Computed values

Calculations on oxygen vacancy occupied by one hydrogen atom in amorphous InGaZnO$_{4}$ (quench rate 270 K/ps) (charge -1, with H bonded to Ga at 1.59 Å, Zn at 2.13 Å, In at 2.21 Å, and 2.62 Å from the nearest O) with r²SCAN (remark: a learned potential made the glass; this method's wavenumbers just missed their lab check) yield a highest harmonic wavenumber of H of 1738 cm-1 and a Q$_{B}$(H) of -0.45 e.